## adsorbate-free Mo(110), surface Mo atom (bonded to 10 Mo, and to Cl and B of the adsorbate; 0.1 Å above the adsorbate-free surface's top heavy atom; one of 3 alike) beside intact adsorbed BCl3, surface coverage 0.89 nm⁻²
r²SCAN+rVV10 results
remark: at best metastable, as a reacted form is lower
shortest Mo–Mo bond length: 2.71 Å
d_max(Mo–Mo): 3.21 Å
distance from surface Mo to the bonded Cl atom of the adsorbate: 2.55 Å
distance from surface Mo to the bonded B atom of the adsorbate: 2.60 Å